In2Se3S2 in Cm, no. 8 / r2SCAN+rVV10 (remark: doubtful: it includes the strain energy of another functional's geometry) / E_f -0.38 eV/atom
C13H6F4O4Se in P212121, no. 19 / HSE06+D3(BJ) / E_f -0.45 eV/atom
tin carbide (Sn4C5) in C2/m, no. 12 / WC (remark: doubtful: it includes the strain energy of another functional's geometry) / E_f 1.64 eV/atom
sodium palladium sulfide (Na2PdS2) in Cmc21, no. 36 / DFT (LDA) (remark: doubtful: it includes the strain energy of another functional's geometry) / E_f -0.94 eV/atom